{"compound": "MoN", "space_group": "P6_3/mmc", "method": "r²SCAN", "resistivity–mean free path product along the worst axis [×10⁻¹⁶ Ω m²]": 25.1}
{"compound": "Rh5Sn", "space_group": "C2/m", "method": "r²SCAN", "resistivity–mean free path product along the worst axis [×10⁻¹⁶ Ω m²]": 12.0}
{"compound": "Pd2MgCa2", "space_group": "C2/c", "method": "r²SCAN", "resistivity–mean free path product along the worst axis [×10⁻¹⁶ Ω m²]": 22.1}
{"compound": "Ir2PrB2", "space_group": "Fddd", "method": "r²SCAN", "resistivity–mean free path product along the worst axis [×10⁻¹⁶ Ω m²]": 22.5}
{"compound": "ScAgGaSn", "space_group": "Pmmm", "method": "r²SCAN", "resistivity–mean free path product along the worst axis [×10⁻¹⁶ Ω m²]": 14.7}
{"compound": "Pd2NiAs2", "space_group": "Ibam", "method": "r²SCAN", "resistivity–mean free path product along the worst axis [×10⁻¹⁶ Ω m²]": 22.3}
{"compound": "Pt5Pd3", "space_group": "P4/mmm", "method": "r²SCAN", "resistivity–mean free path product along the worst axis [×10⁻¹⁶ Ω m²]": 5.95, "spin polarization P of the electric current [%]": -4}
{"compound": "AuPt6Ni", "space_group": "P4/mmm", "method": "r²SCAN", "resistivity–mean free path product along the worst axis [×10⁻¹⁶ Ω m²]": 11.1}
{"compound": "Sn2FeCa2", "space_group": "C2/m", "method": "r²SCAN", "resistivity–mean free path product along the worst axis [×10⁻¹⁶ Ω m²]": 169}
{"compound": "In7Pt2Zr", "space_group": "I4/mmm", "method": "r²SCAN", "resistivity–mean free path product along the worst axis [×10⁻¹⁶ Ω m²]": 37.4}
{"compound": "CrMn2", "space_group": "P63/mmc", "method": "r²SCAN", "resistivity–mean free path product along the worst axis [×10⁻¹⁶ Ω m²]": 55.1}
{"compound": "Ga10PtY2", "space_group": "I4/mmm", "method": "r²SCAN", "resistivity–mean free path product along the worst axis [×10⁻¹⁶ Ω m²]": 78.8}
{"compound": "Ba6SbSe2I3", "space_group": "C2/m", "method": "r2SCAN+rVV10", "resistivity–mean free path product along the worst axis [×10⁻¹⁶ Ω m²]": 39.0}
{"compound": "ZnCuRhHf", "space_group": "I-4m2", "method": "r²SCAN", "resistivity–mean free path product along the worst axis [×10⁻¹⁶ Ω m²]": 83.8}
{"compound": "Ba4SbSe2", "space_group": "I4_1/amd", "method": "r2SCAN+rVV10", "resistivity–mean free path product along the worst axis [×10⁻¹⁶ Ω m²]": 126, "spin polarization P of the electric current [%]": 59}
{"compound": "Hf4LaN6", "space_group": "Cmcm", "method": "r²SCAN", "resistivity–mean free path product along the worst axis [×10⁻¹⁶ Ω m²]": 98.7}
{"compound": "Ru2CaC2", "space_group": "I4/mmm", "method": "r²SCAN", "resistivity–mean free path product along the worst axis [×10⁻¹⁶ Ω m²]": 41.0}
{"compound": "Ti4N3", "space_group": "I4/mmm", "method": "r²SCAN", "resistivity–mean free path product along the worst axis [×10⁻¹⁶ Ω m²]": 16.7}
{"compound": "PdNb4Ta4", "space_group": "I4/mmm", "method": "r²SCAN", "resistivity–mean free path product along the worst axis [×10⁻¹⁶ Ω m²]": 12.3}
{"compound": "IrW3Ta4", "space_group": "Pmmm", "method": "r²SCAN", "resistivity–mean free path product along the worst axis [×10⁻¹⁶ Ω m²]": 12.5}
{"compound": "Rh3RuLa2As4", "space_group": "P-4m2", "method": "r²SCAN", "resistivity–mean free path product along the worst axis [×10⁻¹⁶ Ω m²]": 66.6}
{"compound": "Pd8Mg2Se", "space_group": "Immm", "method": "r²SCAN", "resistivity–mean free path product along the worst axis [×10⁻¹⁶ Ω m²]": 21.3}
{"compound": "Al3Ru2La", "space_group": "Cmcm", "method": "r²SCAN", "resistivity–mean free path product along the worst axis [×10⁻¹⁶ Ω m²]": 19.0}
{"compound": "Ca8CuN2", "space_group": "C2/m", "method": "r²SCAN", "resistivity–mean free path product along the worst axis [×10⁻¹⁶ Ω m²]": 45.7}